Calculated properties

formula, symmetry, system, method, result
Al8CoMo2Pt, "R3, rhombohedral", (10-10)-plane biaxial strain: -1.5%, DFT-r2SCAN, cell volume per atom 14.3 A^3/atom
HfS6Ti2, "C2/m, monoclinic", cell parameters taken from HfZr2S6, r2SCAN+D3(BJ), average nearest-neighbor distance 2.467 Å; avg. NN distance at the Ti site (6 neighbors) 2.476 Å
CuSnU, "P63/mmc, hexagonal", (0001)-plane biaxial strain: +2%, PBEsol+SOC, net spin moment 0.77 μ_B/atom
HfO, P-62m, -2% uniaxial strain along [11-20], HSE12s+SOC, theoretical band gap Eg 0.43 eV